C₅H₁₁O₆P in #2 by r2SCAN+rVV10 -> ⟨q_Bader⟩(C) 0.57 e, ⟨q_Bader⟩(H) 0.12 e, ⟨q_Bader⟩(P) 3.87 e, ⟨q_Bader⟩(O) -1.33 e
potassium barium tantalum oxide (KBaTaO₄) in #107 by HSE06 -> theoretical smallest direct band-gap energy Eg,dir 3.83 eV, theoretical Eg (with SOC) 3.51 eV, theoretical minimum direct band gap with spin-orbit coupling 3.77 eV
CuSBr in #164 by r2SCAN+rVV10 -> nearest-neighbour S–S distance 2.00 Å, NN Cu–S separation 2.41 Å, NN Cu–Br separation 2.57 Å
yttrium cobalt germanide (Y₂Co₂Ge₃) in #63 by r2SCAN -> magnetic moment 0.00 μB per atom
K4La3UTe8 in R-3m by r2SCAN+rVV10 -> magnetic moment 0.19 μB per atom
plutonium tungsten oxide (PuWO₆) in #148 by r2SCAN -> heat of formation -2.33 eV/atom
AlCrSe3 in Cmc21 by r2SCAN+rVV10 -> incompressibility 40 GPa
quaternary Heusler MnCoNiSn in F-43m by r2SCAN -> ħω_p 5.82 eV, rms band velocity at the Fermi level 8.90 ×10⁵ m/s, ρ·λ 15.0 ×10⁻¹⁶ Ω m², transport spin polarisation 99 %
intermetallic HfRh₃Zn₂ in #164 by r2SCAN -> reflectance (λ = 450 nm) 49 %, reflectance (λ = 550 nm) 50 %, reflectance (λ = 633 nm) 53 %, reflectance (λ = 650 nm) 53 %
FrTaN2 in Fd-3m by HSE06 -> theoretical band gap Eg 3.10 eV
tin molybdenum sulfide (SnMo₆S₈) in #148 by r2SCAN -> reflectance (λ = 450 nm) 42 %, reflectance (λ = 550 nm) 42 %, reflectance (λ = 633 nm) 42 %, reflectance (λ = 650 nm) 42 %
Ba₂HfP₂N₆ in #166 by r2SCAN -> pressure derivative of the band gap -4.8 meV/GPa, theoretical V(dE_g/dV) 0.49 eV, theoretical logarithmic volume derivative of the minimum direct bandgap 0.49 eV, hydrostatic bulk modulus 101 GPa
lanthanum manganese rhodium antimonide (La₂MnRh₄Sb₃) in #115 by r2SCAN -> ⟨q_Bader⟩(La) 1.58 e, ⟨q_Bader⟩(Mn) 0.65 e, ⟨q_Bader⟩(Rh) -0.91 e, ⟨q_Bader⟩(Sb) -0.06 e
indium rhodium plutonium oxide (InRhPuO₆) in #163 by r2SCAN+U -> electric field gradient Vzz at O -8.35 ×10²¹ V/m², η of the EFG at O 0.67, O NQCC (absolute value) 5.17 MHz, max. NQR freq. (O) 1.44 MHz
Cu2Au2Si in Fmm2 by r2SCAN -> total DOS at the Fermi energy calculated with SOC 0.14 per eV per atom
C₂₂H₃₀Cl₄N₈Pd in #2 by r2SCAN+rVV10 -> heat of formation -0.13 eV/atom
La3Mg4Sn4 in Immm by r2SCAN -> total DOS at the Fermi energy calculated with SOC 0.40 per eV per atom
strontium neodymium silver sulfide (SrNdAgS₃) in #12 by r2SCAN shifted to the HSE06 gap (remark: 4f levels left out) -> theoretical E_onset − Eg 0.78 eV, direct-transition absorption onset at α = 10 × 10⁴ cm⁻¹ 3.41 eV, α_dir(589 nm) 0.046 per μm, ideal solar cell efficiency for a 0.5 μm thick absorber with direct absorption only 10.4 %
C₆H₅ClN₄ in #14 by r2SCAN+rVV10 -> heat of formation 0.01 eV/atom
In2Ga3Sn in C2/c, 119Sn Mössbauer spectrum by r2SCAN -> Sn isomer shift δ (vs. CaSnO₃ or SnO₂) 2.76 mm/s, QS(Sn) -0.44 mm/s, electric field gradient Vzz at Sn 5.13 ×10²¹ V/m², η of the EFG at Sn 0.53
intermetallic MgAu₄Zn₂Sn in #166 by r2SCAN -> rigidity modulus 12.6 GPa, tensile modulus 35.9 GPa, Poisson's ratio (μ) 0.43, ρ 12.2 g cm⁻³, hydrostatic bulk modulus 75.9 GPa, universal anisotropic index 6.9
cadmium thiogermanate in #9 by r2SCAN -> me* (DOS) 0.23 m_e, NC (300 K) 2.7e+18 cm⁻³, energy separation between the two lowest conduction bands 0.85 eV, effective hole mass 1.3 m_e, DOS effective mass m*_DOS (holes) 1.4 m_e, effective valence band density of states (300 K) 4.2e+19 cm⁻³
scandium zirconium copper germanide (Sc₂ZrCu₄Ge₄) in #71 by r2SCAN -> reflectance (λ = 450 nm) 50 %, reflectance (λ = 550 nm) 51 %, reflectance (λ = 633 nm) 49 %, reflectance (λ = 650 nm) 49 %
intermetallic Sr₂IrGa₃ in #194 by r2SCAN -> bulk resistivity times mean free path along the axis where the product is largest 29.2 ×10⁻¹⁶ Ω m²
rubidium dysprosium copper selenide (RbDy₂CuSe₄) in #63 by HSE06 (remark: 4f levels left out) -> theoretical smallest direct band-gap energy Eg,dir 1.91 eV
intermetallic V₈Mo in #139 by r2SCAN -> ħω_p 4.44 eV, rms band velocity at the Fermi level 2.79 ×10⁵ m/s, ρ·λ 7.58 ×10⁻¹⁶ Ω m², lowest free-carrier plasma energy 3.71 eV, maximum plasma frequency 5.61 eV, ρλ product along the best axis 4.69 ×10⁻¹⁶ Ω m²
Lu2Ni21B6 in Fm-3m by r2SCAN -> Lu 5d orbital occupancy per atom 2.5, EF-referenced center of mass of the occupied Lu 5d partial DOS -3.14 eV, Lu 4f orbital occupancy per atom 14, EF-referenced center of mass of the occupied Lu 4f partial DOS -3.94 eV, Ni 3d orbital occupancy per atom 8.8, EF-referenced center of mass of the occupied Ni 3d partial DOS -2.10 eV
cesium sodium arsenide (Cs₂NaAs₇) in #14 by r2SCAN+rVV10 -> me* 1.00 m_e
Tl₂ThI₄Br₂ in #12 by r2SCAN+rVV10 -> cell volume per atom 40.7 Å3/atom
barium vanadium oxide (Ba₂VO₄) in #14 by r2SCAN+U -> incompressibility 69 GPa
chromium cobalt boride (CrCoB) in #62 by r2SCAN -> g(EF) 0.48 per eV per atom
SrAu9In2 in R-3m by r2SCAN -> unscreened plasma energy of the conduction electrons 4.60 eV, lowest bare plasma energy over all polarisations 4.33 eV, localized surface plasmon resonance quality factor −ε1/ε2 at 633 nm 0.62, fraction of incident sunlight absorbed by an opaque specimen 32 %, daylight transmission at 10 nm thickness 31 %, spectral extent of optical hyperbolicity 0.00 eV